Within MACE-MPA-0 (machine-learned potential), sulvanite NbCu3S4 (space group P-43m, #215) (under uniaxial strain of -1% in the [001] direction) is found to have a minimum optical phonon frequency ω_min at the Γ point (imaginary modes negative) of 76.90 1/cm.

Within rigid-ion Morse (force field), cubic TiBaO3 (+2% biaxial strain parallel to (001)) is found to have a minimum optical phonon frequency ω_min at the Γ point (imaginary modes negative) of 185.5 1/cm.